According to r²SCAN, rhombohedral ordered Mg₀.₂Zn₀.₈S (R3m, no. 160) (under biaxial strain of +1.5% in the (0001) plane) has a computed band gap Eg of 2.7 eV. According to HSE06@PBE, rhombohedral ordered LiTa₀.₅Nb₀.₅O₃ (R3̄, no. 148) (sheared by +2.25% between the [112̄0] and [11̄00] axes) (remark: doubtful: the k-points may have missed a band edge, or a crossing of bands) has a computed band gap Eg of 4.7 eV. According to HSE06@PBE, tetragonal Li₄NH (I4₁/a, no. 88) has a computed band gap Eg of 3.1 eV. According to BLYP, rhombohedral ScIn₂AlO₆ (R3, no. 146) has a computed band gap Eg of 2.5 eV.